First-principles data

With RPBE//rev-vdW-DF2, we obtain for the surface reaction SiI2N(CH3)2(a) → SiIN(CH3)2(a) + I(a) on the Si termination of TiSi(210) (unit cell axes b < c < a) (remark: not checked against measurements) a reaction energy with each species adsorbed separately of -0.04 eV.

With dielectric-dependent range-separated hybrid r2SCAN, we obtain for S-site vacancy in a freestanding monolayer of the 1T polytype of SnS2 (remark: a charge is only barely stable) an upper end of the range of stable charges of 2 e and a minimum stable charge state of -2 e.

With harmonic transition-state theory on optB88-vdW//rev-vdW-DF2, we obtain for the reaction Al(Cp)* → Al* + (Cp)* on Al/Co-terminated CoAl(110) (remark: the same calculation in rev-vdW-DF2 missed its lab check on barriers) a log10 of the rate constant of the forward reaction in s⁻¹ at 200 °C of 1.9, a log10 of the rate constant of the forward reaction in s⁻¹ at 300 °C of 3.7, a log10 of the rate constant of the forward reaction in s⁻¹ at 400 °C of 4.9, a log10(k_rev/s⁻¹) at 300 °C, per site at unit coverages of 9.2 and a log10 of the reaction probability per gas-surface collision at 300 °C of 0.0.

Calculations on the isolated neutral Ga–W diatomic system (lowest-energy state found, with respect to the isolated atoms) with scalar-relativistic MP2 (remark: not checked against measurements; lacks spin-orbit coupling, which matters here; less sure, as one determinant describes the pair poorly) yield an interaction energy at a separation of 1.6 Å of 11.12 eV.

With harmonic transition-state theory on optB88-vdW//rev-vdW-DF2, we obtain for the reaction Mo(N(CH3)2)4* → Mo(N(CH3)2)3* + N(CH3)2* on Si-terminated tetragonal MoSi2(112) precovered with 6.1 Cl per nm² (1.65 nm² cell) (remark: the same calculation in rev-vdW-DF2 missed its lab check on clean surfaces' barriers; the surface itself rearranges; the layer rearranges into a higher form than its reference, and a lower one may exist; the search may have missed a lower arrangement of the layer; may include a further rebuilding of the surface; any barrier to entering the layer is left out; may be too fast, as any rise to the separated fragments isn't counted) a log10 of the reactive sticking probability at 300 °C, assuming no blocking by the layer of -11.8.

Calculations on missing In atom near the interface of amorphous Al2O3 with amorphous In3GaZn2O8 (depth in a-In3GaZn2O8 = 2.3 Å, relative to interface 1) with hybrid DFT (HSE06) (remark: one site in one model; the glass itself may hold the carrier; the defect moves or rebonds away from this site; includes a wider rearrangement of the stack; this method missed its lab check) yield an E_t − E_v (+2/+1), a-In3GaZn2O8 of 0.94 eV.

With PBEsol on HSE06 geometries, we obtain for the vacancy-Si pair (Va_Ga–Si_Ga) in IGZO (P2/m, monoclinic) (Ga and Zn ordered in rows, charge -1, spin 1/2, about C1 symmetry, nucleus: Ga with 5 O at 1.85 to 2.20 Å, 1.89 Å from the atom with the most spin) (remark: this charge is never the stable one; the isotropic part lacks core polarization) an isotropic hyperfine parameter a(⁶⁹Ga) of -71.4 MHz and an anisotropic part (A∥ − a_iso)/2 of the ⁶⁹Ga hyperfine interaction of -0.45 MHz.

With r2SCAN+rVV10, we obtain for the band of the Si-H stretch of SiH bonded to Ge and two Si (one mode per cell) at the reacting site after the step H* + H* → H2(g) (at two bonded surface atoms (Ge-H and Ge-H)) on Si(110) covered with adsorbed H (1.3 nm² supercell) (remark: the product may have lower forms) a ν̃_harm of 2128 cm⁻¹, an anharmonic frequency (Morse estimate) of 2048 cm⁻¹ and a harmonic frequency with H replaced by D of 1530 cm⁻¹.

Calculations on H loss from Ta(NH3)Br4* to give Ta(NH2)Br4* and H* on the N-terminated (10-11) facet of epsilon-TaN with harmonic transition-state theory on RPBE//rev-vdW-DF2 (remark: a reactant or product has no intact minimum) yield a log10 of the rate constant of the forward reaction in s⁻¹ at 200 °C of 0.1, a log10 of the rate constant of the forward reaction in s⁻¹ at 300 °C of 2.4 and a log10 of the rate constant of the forward reaction in s⁻¹ at 400 °C of 3.9.

Calculations on the H-C pair (H_i–C_Si) in zincblende SiGe (an ordered alloy, charge 0, spin 1/2, about C3v symmetry, nucleus: Ge with 1 H at 2.16 Å and 3 Si at 2.35 Å, with the most spin) with hybrid DFT (HSE06) (remark: the isotropic part lacks core polarization) yield a principal HFCC A(⁷³Ge), smallest in magnitude of -18.9 MHz, a principal HFCC A(⁷³Ge), intermediate in magnitude of -18.9 MHz and a ⁷³Ge principal hyperfine coupling constant (largest in magnitude) of -100 MHz.

Calculations on an H atom (neighbours Ga at 1.57 Å (which has 3 O); nearest O at 2.65 and 2.81 Å; H at 1.70 Å) at an O vacancy holding two H (charge +2; as one H on metal and a hydroxyl; the missing O was bonded to 1 In, 1 Ga and 1 Zn; nearest metals Ga at 2.1 Å, Zn at 2.5 Å, In at 2.7 Å, Zn at 3.3 Å and Ga at 3.5 Å) in amorphous mixed oxide of indium, gallium and zinc in the atomic proportions 1:3:6 with DFT (r2SCAN) (remark: such values missed their lab check, which had only other elements; a learned potential made the glass) yield a ²H quadrupole coupling C_Q (eQV_zz/h) of 0.069 MHz and an asymmetry parameter of the nuclear quadrupole interaction of 0.18.

With binary-encounter-Bethe (BEB) theory on Hartree-Fock orbitals with an ωB97M-V threshold, we obtain for gaseous SeHEt (name: ethylhydridoselenium) (remark: not checked against measurements) a total electron impact ionisation cross-section at 10 eV of 0.313 Å², a total electron impact ionisation cross-section at 12 eV of 0.872 Å², a total electron impact ionisation cross-section at 15 eV of 2.03 Å², a total electron impact ionisation cross-section at 20 eV of 4.39 Å², a total electron impact ionisation cross-section at 30 eV of 7.55 Å² and a total electron impact ionisation cross-section at 50 eV of 9.90 Å².

With harmonic transition-state theory on r2SCAN+rVV10//rev-vdW-DF2, we obtain for the elementary step RhF3* + * → RhF2* + F* on Rh(111) (remark: the same calculation in rev-vdW-DF2 missed its lab check on barriers; the saddle is mainly another motion than the bond's breaking; the slab's lower magnetic state isn't used) a log10 of the rate constant of the forward reaction in s⁻¹ at 200 °C of 7.7, a log10 of the rate constant of the forward reaction in s⁻¹ at 300 °C of 8.5, a log10 of the rate constant of the forward reaction in s⁻¹ at 400 °C of 9.1 and a log10(k_rev/s⁻¹) at 300 °C, per site at unit coverages of 6.8.

With r2SCAN on HSE06 geometries, we obtain for a Sn dopant on an Al site (Sn_Al) in alpha-aluminum oxide (R-3c, rhombohedral) (charge 0, spin 1/2, about C3 symmetry, nucleus: Al with 6 O at 1.85 to 1.97 Å, 3.67 Å from the atom with the most spin, mean of 3 alike) (remark: this charge is never the stable one; the isotropic part lacks core polarization) an isotropic component of the aluminum-27 hyperfine interaction of 3.20 MHz and a ²⁷Al anisotropic hyperfine constant b (A∥ = a + 2b) of 0.28 MHz.

Calculations on a free-standing (-201) film of 6 cation layers cut from β (C2/m) Ga2O3 (indexed on a 12.2 × 3.0 × 5.8 Å cell, 2×1 cell, with 6 H2O taken up on each face per 45 Å² cell) with r2SCAN+rVV10 (remark: not checked against measurements) yield an average net Bader charge of surface H2O not coordinated to any cation of 0.00 e.

Calculations on an ordered monolayer of the thiol C6H6S (R-SH → RS* + ½ H2, R = phenyl) on pristine TiN(100) with rev-vdW-DF2 (remark: not checked against measurements; a small difference, which magnifies errors) yield a ΔE_rxn per additional molecule for a coverage change from 3.20 to 3.74 nm⁻² (exothermic if negative) of -1.1 eV and a ΔE_rxn per additional molecule for a coverage change from 3.74 to 4.48 nm⁻² (exothermic if negative) of -0.4 eV.

Calculations on near-interfacial V_O defect containing 2 added F atoms, a-Al2O3 on a-InGaZn4O7 (depth in a-InGaZn4O7 = 2.2 Å, relative to interface 1) with HISS (remark: one site in one model; shallow levels aren't counted) yield an only stable charge state within the gap of amorphous InGaZn4O7 of 0.00 e.

With ωB97M-V//ωB97X-D3(BJ), we obtain for gas-phase H⁺ formation via e⁻ + (CF3)2C=CH2 → H⁺ + (CF3)2CCH + 2e⁻ (parent molecule: hexafluoroisobutene) a thermochemical threshold at 0 K of 18.33 eV.

With ωB97M-V//ωB97X-D3(BJ), we obtain for the gas-phase dissociative electron attachment e⁻ + SnCl2(NMe2)2 → SnCl2(NMe2) + NMe2⁻ (remark: not checked against measurements) a thermochemical threshold at 0 K of 1.67 eV.

Calculations on the gas-phase dissociation Zr(allyl)Cl3 → ZrCl3 + allyl with ωB97M-V//ωB97X-D3(BJ) (remark: not checked against measurements) yield a dissociation energy at 0 K of 2.73 eV.

Calculations on the elementary step NH2N* + * → NH2* + N* on Mo(321) with rev-vdW-DF2 (remark: this method missed its lab check) yield a forward barrier E_a,fwd, referenced to the adsorbed reactant of 0.49 eV.

With r2SCAN+rVV10, we obtain for rutile TiO2 with 1 La for Ti and 1 Cl for O in 8 formula units (lowest arrangement found, stress-free, space group Imm2, the ideal rutile cell's axes a ≤ b) (remark: not checked against measurements; undoped rutile TiO2 comes out much too soft; includes local shifts around the defects) an average Ti polar off-centering along a of 0.101 Å, an average Ti polar off-centering along b of 0.101 Å and an average polar displacement of Ti along c of 0.000 Å.

With r2SCAN-D4/SMD//B3LYP-D4, we obtain for the wet-chemical oxidation of the silicon–germanium bond in SiH(GeH3)F–GeH3 (SiGe cluster model) by aqueous peracetic acid (3 extra explicit H2O, [etchant] = 1 M, multistep oxidation pathway) (remark: this method missed its lab check) a ΔG(separated reactants → reactant complex) at 25 °C of 25.8 kJ mol⁻¹, a ΔG_IM relative to the sum of the isolated reactants (adduct intermediate, T = 25 °C) of 30.8 kJ mol⁻¹, a Gibbs energy of the second transition state relative to the separated reactants (Ge-O forms, Si-Ge breaks, O-O breaks and 2 H transfers, 25 °C) of 30.5 kJ/mol and a product-complex free energy at 25 °C, referenced to the free reactants of -425.8 kJ mol⁻¹.

Calculations on missing O atom near the interface of amorphous HfO2 with amorphous Al2O3 (0.3 Å from interface 2 in a-Al2O3, coordinated by 1 Al and 2 Hf, E_F at the a-HfO2 VBM, chemical potential referenced to O2 molecules) with DFT (r2SCAN) (remark: one site in one model; not checked against measurements) yield an E_form(q = +1) of 3.81 eV and an E_form(q = 0) of 6.44 eV.